{"compound": "gas-phase ligand exchange Cu(dmap)2 + Al(CH3)3 → Cu(dmap)(CH3) + Al(dmap)(CH3)2", "system": "dmap: 1-dimethylamino-2-propoxide", "method": "transition-state theory with Eckart tunneling on PW6B95-D3(BJ)//ωB97X-D3(BJ)", "remark": "not checked against measurements; overstated, as the saddle lies below the reactants; the pair may be trapped as a complex", "log10 of the rate constant in cm³ molecule⁻¹ s⁻¹ (100 °C, high-pressure limit)": -9.5, "log10 of the rate constant in cm³ molecule⁻¹ s⁻¹ (200 °C, high-pressure limit)": -9.7, "log10 of the rate constant in cm³ molecule⁻¹ s⁻¹ (300 °C, high-pressure limit)": -10.6, "log10 of the rate constant in cm³ molecule⁻¹ s⁻¹ (400 °C, high-pressure limit)": -11.4}
{"compound": "alpha-Al2O3", "space_group": "R-3c", "system": "interstitial O next to interstitial O, charge +2, C1 symmetry, local vibrational mode: the 2nd highest of 2, mainly a stretch of O-O", "method": "HSE06 at r²SCAN's lattice", "remark": "its lab check passed, but had no case like this", "harmonic wavenumber [cm-1]": 1161}
{"compound": "hydroxylated (101) face of α-cristobalite SiO2 with 4.9 OH nm⁻² present as single silanols", "system": "band of the Si-O stretch of OH bonded to Si (mixed with the motion of the slab's own bonds; the lower in wavenumber of 2 such; 2 modes per cell) at the reacting site after the step O-H* + SiMe3(NEt2) → O-SiMe2(NEt2)* + CH4, 1.6 nm² supercell", "method": "DFT-PBEsol", "remark": "such values missed their lab check in r2SCAN+rVV10; the product may have lower forms", "harmonic wavenumber (intensity-weighted mean) [cm-1]": 895}
{"compound": "H adatom on mixed-terminated (Ru/Si) CsCl-type RuSi(110) in the presence of 14.4 adsorbed F per nm²", "system": "0.97 nm² surface supercell", "method": "rev-vdW-DF2", "remark": "the surface itself rearranges; the layer rearranges into a lower form than its reference; an adsorbed state may be short-lived; the layer has a lower arrangement that the search missed; the search may have missed a lower arrangement of the layer; may include a further rebuilding of the surface; the layer is metastable", "shortest bond from adsorbate H to surface Ru [Å]": 1.70}
{"compound": "HfO2/SiO2/strained-Si0.75Ge0.25(001) stack (Si in-plane lattice parameter)", "system": "O atom (bonded to 2 Si at 1.61 to 1.63 Å with an angle of 143°; 4.8 Å from the defect's centre; 1.1 Å into the amorphous SiO2 from the Si0.75Ge0.25/SiO2 interface at the channel's upper face) at a Si vacancy with added 3 H (charge 0; spin moment 1 μB; 2.9 Å into the Si0.75Ge0.25 from the Si0.75Ge0.25/SiO2 interface at the channel's upper face) in a stack", "method": "HSE06 ΔSCF", "remark": "atoms' shifts narrowly missed their lab check; one small model of the interface; the alloy is an ordered stand-in; the mean of any spin-split line", "core-level O 1s binding-energy shift (relative to the same atom without the defect) [eV]": 0.03}
{"compound": "clean a-HfO2", "system": "ligand transfer O* + BF3 → O-BF2* + F*, which hands F to a top Hf atom (originally bonded to 5 O), surface unit cell of 1.19 nm²", "method": "r²SCAN+rVV10", "remark": "one patch of a glass that a learned potential made", "zero-point correction to the reaction energy (from the separated reactants to the product) [eV]": 0.03}
{"compound": "a free-standing (001) film of 6 cation layers cut from tetragonal (P42/nmc) Hf0.5Zr0.5O2", "system": "indexed on a 3.6 × 3.6 × 5.2 Å cell, Hf and Zr in alternate planes, with 1 × (O added as a peroxide) on each face per 26 Å² cell", "method": "LDA on r²SCAN+rVV10 geometries", "remark": "not checked against measurements; it may have no barrier to the lower form; only metastable", "surface energy (mean of both faces, relative to the crystal and free O2 at 0 K) [J/m²]": 1.44, "energy relative to the bulk monoclinic (P21/c) phase and free O2 at 0 K [meV per cation]": 468.3, "magnitude of the difference between its faces' vacuum levels [eV]": 0.00}
{"compound": "Ir(111) (clean surface)", "system": "ordered monolayer of the amine C10H6F17N (R-NH2 → RNH2*, R = 1H,1H,2H,2H-perfluorodecyl), coverage 3.14 molecules nm⁻², 2 per surface cell", "method": "BEEF-vdW on rev-vdW-DF2 geometries", "remark": "not checked against measurements", "work function of the uncoated surface [eV]": 5.72}
{"compound": "clean (110) surface of NiAl", "system": "Cl atom (bonded to W, and to Ni of the surface) of intact adsorbed WCl6, adsorbate coverage of 1.08 per nm²", "method": "r²SCAN+rVV10", "remark": "partly dissociated, with a bond stretched by over 18%; may be in another magnetic state; at best metastable, as a reacted form is lower", "bond length Cl-W [Å]": 2.41, "bond length Cl-Ni (to the surface) [Å]": 2.27, "height above the adsorbate-free surface's top heavy atom [Å]": 2.2}
{"compound": "amorphous Ga-Zn mixed oxide with a molar Ga-to-Zn ratio of 5:1", "system": "O atom (bonded to 3 Ga; 3.83 Å from the defect) at interstitial H (charge -1; as H on metal; nearest metals Ga at 1.5 Å, Zn at 2.2 Å, Ga at 2.7 Å, Ga at 3.0 Å and Ga at 3.3 Å)", "method": "HSE06 on r²SCAN geometries", "remark": "such values missed their lab check; a learned potential made the glass; usually not the lowest form at this charge; includes a lasting rearrangement of the glass", "quadrupole coupling C_Q of ¹⁷O [MHz]": 5.68}
{"compound": "AlN", "system": "P_N center, net magnetization 0 μB (q = +4), 1 μB (q = +3)", "method": "hybrid DFT (HSE06)", "remark": "it has rearranged away from the named sites; the same atoms are lower as another defect; a lower electronic state was found; an unsure charge correction; one vibration describes it poorly; such barriers missed their lab check, and real ones can be far lower", "Marcus capture barrier (electron capture at charge +4) [eV]": 1.59, "classical capture barrier from the configuration-coordinate curves (hole capture at charge +3) [eV]": 0.66, "Marcus capture barrier (hole capture at charge +3) [eV]": 0.45}
{"compound": "reaction Zr(CH3O)(MeCp)2(CH3)* → Zr(CH3O)(MeCp)(CH3)* + (MeCp)* on Al-terminated D023-ZrAl3(110)", "method": "RPBE//rev-vdW-DF2", "remark": "the saddle is mainly another motion than the bond's breaking", "energy of the transition state relative to the gas-phase reactant [eV]": 1.37}
{"compound": "amorphous Ga-Zn mixed oxide with a molar Ga-to-Zn ratio of 1:1", "system": "Ga atom (with a share of the trapped electrons; neighbours O at 1.93, 1.93 and 1.96 Å; nearest metal Zn at 2.38 Å; 4.32 Å from the defect) at interstitial H (charge -1; as a hydroxyl; nearest metals Ga at 2.3 Å, Zn at 2.4 Å, Zn at 2.6 Å, Zn at 2.7 Å and Zn at 2.9 Å)", "method": "DFT (r2SCAN)", "remark": "a learned potential made the glass; metals trap two of the electrons", "gain of s electrons in the atom's sphere (relative to the same atom without the defect)": 0.16}
{"compound": "amorphous In-Zn mixed oxide with a molar In-to-Zn ratio of 1:5", "system": "O atom (bonded to 4 Zn; 3.84 Å from the defect) at interstitial H (charge -1; as a hydroxyl; nearest metals Zn at 2.4 Å, Zn at 2.4 Å, Zn at 2.4 Å, Zn at 2.6 Å and Zn at 2.7 Å)", "method": "HSE06 on r²SCAN geometries", "remark": "such values missed their lab check; a learned potential made the glass; metals trap two of the electrons, and in HSE06 such forms are almost never as stable as charge +1; includes a lasting rearrangement of the glass", "quadrupole coupling C_Q of ¹⁷O [MHz]": 2.92}
{"compound": "amorphous In-Ga-Zn oxide (In:Ga:Zn = 2:1:3)", "system": "Zn atom (bonded to 4 O; 3.97 Å from the defect) at an O vacancy holding one H (charge -1; as H on metal; the missing O was bonded to 2 In, 1 Ga and 1 Zn; nearest metals In at 1.8 Å, In at 2.2 Å, Ga at 2.4 Å, Zn at 2.8 Å and Zn at 3.4 Å)", "method": "LAK on r²SCAN geometries", "remark": "such values missed their lab check; a learned potential made the glass; it may ionize in a larger cell; metals trap two of the electrons, and in HSE06 such forms are almost never as stable as charge +1; includes a lasting rearrangement of the glass", "quadrupole coupling C_Q of ⁶⁷Zn [MHz]": -21.4}
{"compound": "reactant complex of the gas-phase ligand exchange Ni(CH2CHCH2)Cp + Al(N(CH3)2)3 → Ni(N(CH3)2)Cp + Al(CH2CHCH2)(N(CH3)2)2", "system": "singlet state", "method": "PW6B95-D3(BJ)//ωB97X-D3(BJ)", "remark": "not checked against measurements", "enthalpy at 298 K relative to the separated reactants [kJ/mol]": -32.4}
{"compound": "bare (111)-oriented Rh", "system": "band of the C-H stretch of CH3 bonded to two Rh (the higher in wavenumber of 2 such; one mode per cell) at the reacting site before the step Me* + H* → CH4 (earlier: CH4 dissociates at a bond to H), 1.0 nm² supercell", "method": "rev-vdW-DF2", "remark": "such values missed their lab check in r2SCAN+rVV10", "harmonic wavenumber [cm-1]": 2921}
{"compound": "Si", "space_group": "Fd-3m", "system": "ordered alloy with Te on 1 of 16 Si sites, neutral Si15Te cell of symmetry R3m", "method": "DFT (r2SCAN)", "remark": "a metastable form, as the cell has a lower one with no load", "mean lattice constant a (of the host's cell) [Å]": 5.497, "mean cell angle α (of the host's cell) [degrees]": 89.32, "mean cell angle β (of the host's cell) [degrees]": 89.32, "mean cell angle γ (of the host's cell) [degrees]": 89.32}
{"compound": "adsorbed AlH(CH3)2I → adsorbed AlH(CH3)2 + adsorbed I on θ-CuAl2(101) with Al/Cu termination", "method": "optB88-vdW//rev-vdW-DF2", "remark": "this method puts whole depositions too far uphill; a bond is so stretched that an adsorbate may be little more than its pieces", "reaction energy (each species adsorbed separately) [eV]": -0.06}
{"compound": "3C-SiC", "space_group": "F-43m", "system": "C on Si's site next to interstitial H, 3C polytype, charge 0, spin 1/2, about C3v symmetry, nucleus: Si with 4 C at 1.88 to 1.90 Å, 2.63 Å from the atom with the most spin, mean of 3 alike", "method": "hybrid DFT (HSE06)", "remark": "the isotropic part lacks core polarization", "isotropic ²⁹Si hyperfine coupling a [MHz]": -46.9, "axial ²⁹Si hyperfine coupling b (A∥ = a + 2b) [MHz]": -2.93}
{"compound": "Al(CH3)3 adsorbed on Mo(321) precovered with 5.4 I per nm²", "system": "1.11 nm² cell", "method": "r²SCAN+rVV10//rev-vdW-DF2", "remark": "the same calculation in rev-vdW-DF2 missed its lab check on clean surfaces; the layer rearranges into a higher form than its reference, and a lower one may exist; an adsorbed state may be short-lived", "adsorption energy (negative if bound) [eV]": -0.97, "change in adsorption energy from the clean surface (positive if weaker) [eV]": 1.87}
{"compound": "gas-phase oxidative addition of H2 to MoI4 to form MoH2I4", "method": "PW6B95-D3(BJ)//ωB97X-D3(BJ)", "remark": "the same calculation in ωB97M-V missed its lab check on transition metals' reaction enthalpies", "reaction enthalpy at 298 K [kJ/mol]": 108.5}
{"compound": "step Si3H8* + F* → SiH3SiH2SiH2* + HF* on tetragonal MoSi2(110) terminated by Mo/Si", "method": "harmonic transition-state theory on optB88-vdW//rev-vdW-DF2", "remark": "the same calculation in rev-vdW-DF2 missed its lab check on barriers; an adsorbate has partly split", "log10 of the forward rate constant in s⁻¹ (200 °C, per site at unit coverages)": 0.5, "log10 of the forward rate constant in s⁻¹ (300 °C, per site at unit coverages)": 2.7, "log10 of the forward rate constant in s⁻¹ (400 °C, per site at unit coverages)": 4.3}
{"compound": "protolytic elimination of HCl from SiCl(OH)3 + H2O to form Si(OH)4 in the gas phase", "method": "transition-state theory with Eckart tunneling on PBE0-D3(BJ)//ωB97X-D3(BJ)", "remark": "the same calculation in ωB97M-V missed its lab check on rates; part of the path wasn't followed, so the barrier may be higher", "log10 of the rate constant in cm³ molecule⁻¹ s⁻¹ (100 °C, high-pressure limit)": -21.6, "log10 of the rate constant in cm³ molecule⁻¹ s⁻¹ (200 °C, high-pressure limit)": -20.0, "log10 of the rate constant in cm³ molecule⁻¹ s⁻¹ (300 °C, high-pressure limit)": -19.0, "log10 of the rate constant in cm³ molecule⁻¹ s⁻¹ (400 °C, high-pressure limit)": -18.2}